Simulation summary

- InAlS2 [C2/c]: PET-MAD-S 1.6 (machine-learned potential) V/N 24.5 Å3/atom